Simulation summary

| crystal | symmetry | case | method | remark | result | lab value |
|---|---|---|---|---|---|---|
| amorphous Ga-Zn oxide (Ga:Zn = 1:1) | - | O atom (bonded to 2 Ga and 1 Zn; 2.79 Å from the defect) at an O vacancy (charge 0; the missing O was bonded to 2 Ga and 1 Zn; nearest metals Ga at 1.2 Å, Ga at 1.6 Å, Zn at 2.1 Å, Zn at 2.8 Å and Ga at 3.2 Å) | r2SCAN | such values missed their lab check; a learned potential made the glass | ¹⁷O C_Q 4.39 MHz; quadrupolar asymmetry 0.60 | - |
| Cl dopant at the O site of amorphous In-Zn-O with cation ratio In:Zn = 1:5 | - | - | HSE06 (relaxed in HSE06) | a learned potential made the glass; not checked against measurements; the sites that gave a value needn't be typical | std. dev. of ΔEr among sites (O vacancy filling, reactant ½Cl2, charge state 0 to +1, Fermi level at the CB minimum) 0.28 eV; std. dev. of ΔEr among sites (O vacancy filling, reactant ½Cl2, charge state +2 to +1, Fermi level at the CB minimum) 0.37 eV | - |
| amorphous SiO2 with 4.1 OH per nm² | - | Si atom (in a molecule with no bond to the surface; bonded to O and 3 C) of intact adsorbed SiMe3(OH), coverage 0.69 per nm² | r²SCAN ΔSCF on r²SCAN+rVV10 geometries | its lab check passed, but had no case like this; one small patch, and a learned potential made the glass; the surface is metastable, as it has a lower form | Si 2p3/2 core ionization energy (relative to the vacuum level of the surface with no adsorbate, calibrated using one experimental peak) 106.19 eV; Si 2p3/2 relative binding energy (substrate line set to zero) -2.67 eV; Si 2p3/2 initial-state shift vs. the substrate line -2.51 eV; final-state (screening) contribution to the Si 2p3/2 binding energy shift from the substrate line -0.16 eV | - |
| bare Ti(0001) surface | - | N atom (in NH2; bonded to 2 H, and to 3 Ti of the surface) of the adsorbed product of the step NH3 → NH2* + H* (NH3 dissociates at a bond to H), at a coverage of 0.84/nm² | PBEsol ΔSCF on r²SCAN+rVV10 geometries | its lab check passed, but had no case like this; the product may have lower forms | N 1s BE (vs. EF, one-point calibration to experiment) 398.54 eV | - |
| OH-terminated 4H-SiC(0001), one OH per outermost Si atom | - | ordered monolayer of the silanetriol C11H26O3Si (O-H* + R-Si(OH)3 → O-Si(OH)2R* + H2O, R = undecyl), 4.07 molecules/nm², 1 per cell | optB88-vdW on rev-vdW-DF2 geometries | not checked against measurements; on the hexagonally stacked one of this polytype's two terraces; the silanes aren't cross-linked | energy change per molecule on reaction of the gas with the uncoated surface (negative if energy is released) -1.74 eV | - |
| Mg and Sn co-doped wurtzite GaN (16.7% and 16.7% of cation sites, respectively) | - | zero external stress, single Ga32Mg8Sn8N48 SQS cell, concerted ferroelectric switching via layered hexagonal geometry | r²SCAN+rVV10 | - | mean anion shift relative to the cation sublattice 1.280 angstrom; average dynamical charge per anion along the switching path -2.98 e | - |
| the gas-phase dissociative electron attachment e⁻ + Co(CO)(NO)(thf) → Co(CO)(thf)⁻ (as loosely held pieces) + NO | - | thf: tetrahydrofuran | PBE0-D3(BJ)//ωB97X-D3(BJ) | not checked against measurements; the double hybrid and the other functionals disagree | thermochemical threshold Eth(0 K) 2.10 eV | - |
| CH3CH(CH3)OH* → CH3CH(CH2)OH* + H* step on the (0001) facet of Ru precovered with 1.3 DMBD per nm² | - | 1.59 nm² cell, dmbd: 2,3-dimethylbutadiene | harmonic transition-state theory on RPBE//rev-vdW-DF2 | may be too fast, as any rise to the separated fragments isn't counted; the reactant is unbound in this method, so this means little | log10 kf(200 °C) in s⁻¹ 1.6; log10 kf(300 °C) in s⁻¹ 3.5; log10 kf(400 °C) in s⁻¹ 4.7 | - |
| GaP | - | point defect Ni_Ga, global-minimum configuration found for each charge state | r2SCAN | not checked against measurements | (-/2-) charge transition level above the VBM 1.32 eV; pressure coefficient of ε(-1/-2) − EV -7 meV/GPa; pressure coefficient of EC − ε(-1/-2) -12 meV/GPa | GaP (F-43m): defect level above the valence band 1.55 eV (for Ni, double acceptor (2-/-), substitutional on cation site) |
| SiO2 on a 4H-SiC(11-20) substrate | - | Si vacancy (charge +1; spin moment 1 μB; 6.8 Å into the 4H-SiC from the interface; nearest its centre are C at 0.5 Å, C at 1.7 Å and C at 1.7 Å) in a stack | PBEsol on HSE06 geometries | atoms' shifts narrowly missed their lab check; one small model of the interface; atoms move off their sites | defect-induced initial-state C 1s CLS of a single atom at 0.5 Å from the centre of the defect 2.79 eV; defect-induced C 1s XPS binding energy shift in the initial-state approximation for the one atom of the lower-valued of 2 types located 1.7 Å from the center of the defect 1.09 eV; defect-induced ΔEB(C 1s) (initial state, averaged over 2 atoms 1.7 Å from the defect center, higher of 2 distinct values there) 1.17 eV; defect-induced Si 2p BE shift without final-state effects (mean of 5 atoms 3.0 Å from the defect center, lower signed value of the 2 site types there) 0.41 eV; defect-induced ΔEB(Si 2p) (initial state, one atom 3.0 Å from the defect center, higher of 2 distinct values there) 0.45 eV; defect-induced Si 2p BE shift without final-state effects (mean of 3 atoms 3.1 Å from the defect center, lower signed value of the 2 site types there) 0.30 eV | - |
| thermal ALD of Ir on Ir(111) using Ir(hfac)(CO)2 followed by NH3 | - | doses: 10 Pa for 2 s then 100 Pa for 10 s, with 5 s purges, hfac: hexafluoroacetylacetonate | a mean-field microkinetic model on rev-vdW-DF2 (worse than guessing on published processes) | this model missed its lab check; the model has no sink for the precursor's carbon, so any that stays limits growth; no growth of Ir, with solid C favoured; that may be false, as this functional puts deposition too far uphill | net Ir growth per cycle at 100 °C 0.00 atoms/nm²; net Ir growth per cycle at 200 °C 0.0053 atoms/nm² | - |
| amorphous oxide with a metal composition of In:Ga:Zn = 2:1:3 | - | O atom (bonded to 1 In, 1 Ga and 2 Zn; 3.08 Å from the defect) at an O vacancy holding one H (charge -1; as H on metal; the missing O was bonded to 2 In and 1 Ga; nearest metals Ga at 2.0 Å, In at 2.4 Å, In at 2.4 Å, Zn at 3.1 Å and Ga at 3.1 Å) | HSE06 on r²SCAN geometries | such values missed their lab check; a learned potential made the glass; it may ionize in a larger cell; metals trap two of the electrons, and in HSE06 such forms are almost never as stable as charge +1; includes a lasting rearrangement of the glass | ¹⁷O C_Q 1.77 MHz | - |
| bare W(110) surface | - | C atom (bonded to H and 2 C, and to W of the surface; C-C 1.48 to 1.49 Å, C-surface W 2.22 Å) of intact adsorbed Mo(C6H6)2, at a coverage of 0.88/nm² | r²SCAN+rVV10 | partly dissociated, with a bond stretched by over 18% | bonded C–H distance 1.09 angstrom; height above the topmost non-hydrogen atom of the adsorbate-free surface 2.3 angstrom | - |
| t-ZrO2 (100) slab in vacuum (P42/nmc, 8 cation layers) | - | Miller indices based on a 3.6 × 3.6 × 5.2 Å unit cell, each surface carrying 3 extra O in peroxide form per 37 Å² cell | one-shot HSE06 on r²SCAN+rVV10 orbitals and geometries | this method missed its lab check; it may have no barrier to the lower form; only metastable; the k-mesh can miss a band edge | depth of the bulk valence band maximum below the higher of the two surface vacuum levels 9.66 eV; ionisation energy I from bulk Ev at the face with lower E_vac 9.26 eV | - |
| amorphous oxide of In and Zn in the atomic ratio 5:1 | - | In atom (bonded to 5 O at 2.02 to 2.21 Å), quenched sample no. 7, free of defects | r²SCAN with semicore states | such values missed their lab check, which had only other elements; a learned potential made the glass | ¹¹⁵In NMR quadrupolar coupling parameter C_Q -139 MHz | - |
| amorphous oxide with a metal composition of In:Ga:Zn = 1:4:1 | - | O atom (neighbours Zn at 1.92 Å (which has 3 O), In at 1.99 Å (5 O), In at 2.15 Å (6 O); 2.84 Å from the defect) at interstitial H (charge -1; as H on metal; nearest metals Zn at 1.7 Å, Zn at 1.7 Å, Ga at 2.6 Å, Ga at 3.1 Å and In at 3.3 Å) | r²SCAN ΔSCF | not checked against measurements; a learned potential made the glass; usually not the lowest form at this charge; without the cell's charged background, about 0.2 eV higher per unit of positive charge | O 1s XPS binding energy shift vs. the mean over O atoms in the defect-free film -0.93 eV | - |
| amorphous In-Ga oxide (In:Ga = 1:5) | - | Ga atom (bonded to 4 O; 2.87 Å from the defect) at an O vacancy (charge 0; the missing O was bonded to 3 Ga; nearest metals Ga at 1.5 Å, Ga at 1.8 Å, Ga at 2.4 Å, Ga at 2.9 Å and In at 3.6 Å) | r2SCAN | not checked against measurements; a learned potential made the glass; with the core hole its sign may differ | Ga 1s BE shift (initial state only) vs. mean Ga BE of the defect-free film 0.71 eV; initial-state gallium 1s core-electron binding energy minus that of the same atom without the defect 0.20 eV | - |
| Mo | Im-3m | C-N pair (interstitial C and interstitial N), 108-site supercell, 3.11 Å apart, sharing 2 host neighbours, C beside 6 Mo, N beside 6 Mo | r2SCAN | - | change in relaxation volume upon pair formation -0.4 Å^3; largest displacement among the host lattice atoms 0.39 angstrom; q_Bader(C) -1.49 e; shortest C-Mo interatomic distance 1.97 angstrom; q_Bader(N) -1.51 e; shortest N-Mo interatomic distance 1.95 angstrom | - |
| water attack facilitated by H3PO4(aq) on the SiN_x model cluster Si(NH2)3-NH2 with rupture of the Si–N bond | - | plus 3 explicit H2O, etchant conc. 1 M, proceeding associatively | LC-ωPBE-D3(BJ)/SMD//B3LYP-D4 | this method missed its lab check; in ωB97M-V/SMD it lies below a neighboring minimum, so is no barrier from that side | ΔG(separated reactants → TS2) at 25 °C with 2 H transfers in TS2 -29.0 kJ/mol | - |
| amorphous InGaZnO4 with 6.9 OH per nm² | - | band of the Si-H stretch of SiH2 bonded to two O (the lower in wavenumber of 2 such; one mode per cell) at the reacting site after the step O-H* + O-SiH3* → (O)2SiH2* + H2 (earlier: SiH3(NiPr2) binds at O-H and loses NiPr2 as HNiPr2), 1.2 nm² cell | r²SCAN+rVV10 | such values missed their lab check in r2SCAN+rVV10; one small patch, and a learned potential made the glass; the product may have lower forms | band position (harmonic approximation) 2112 1/cm; Morse estimate of the anharmonic vibrational wave number 2030 1/cm; vibrational wavenumber in the harmonic approximation with hydrogen exchanged for deuterium 1518 1/cm | - |
| amorphous oxide with a metal composition of In:Ga:Zn = 1:3:6 | - | H atom (neighbours Zn at 1.62 Å (which has 3 O), Zn at 1.92 Å (4 O); nearest O at 2.50 and 2.64 Å) at an O vacancy with one H 2.4 Å away (charge 0; as H on metal; the missing O was bonded to 1 Ga and 2 Zn; the metals nearest to the vacant site are Zn at 1.6 Å, Ga at 1.8 Å, Ga at 2.7 Å, Zn at 2.9 Å and Zn at 3.4 Å) | LAK on r²SCAN geometries | not checked against measurements; a learned potential made the glass; this form is never the stable one in HSE06 | one-third of the trace of the ¹H hyperfine tensor 37.1 MHz; A_min(¹H) (hyperfine principal value of smallest magnitude) 34.5 MHz; middle eigenvalue of the ¹H hyperfine matrix (ordered by magnitude) 35.3 MHz; ¹H hyperfine interaction along the principal axis of strongest coupling 41.5 MHz | - |
| the aqueous cleavage of the Si-O bond of Si(OH)3-OSi(OH)3 (a cluster model of SiO2) by HF | - | 1 further explicit water, etchant at 1 mol/L, an alternative to the lowest path found, associative path | PBE0-D3(BJ)/SMD//B3LYP-D4 | this method missed its lab check | ΔG‡ at 25 °C (maximum rise in G from the reactants or any prior minimum) 74.7 kJ/mol | - |
| antiparallel bilayer of H-WTe2 on PtS2 in AbC CbC stacking | - | sites labeled bottom to top, uppercase for anions and lowercase for cations, strained to the same lattice parameter | optB86b-vdW | not checked against measurements | dipole potential step (upper vacuum relative to lower vacuum) 182.4 mV | - |
| InGaZnO4:Ge (R3m, 25% substitution on the Zn site, [Ge] = 3.1×10²¹ cm⁻³) | - | crystalline, Ga and Zn in distinct layers, ordered neutral dopants, lattice constants fixed at pristine r2SCAN values, dopant site symmetry m, SOC neglected | TASK on r²SCAN geometries | not checked against measurements; the host is distorted throughout the cell; one dopant per cell can't show mixed charge states | free carriers per dopant in the host bands 0.00 | - |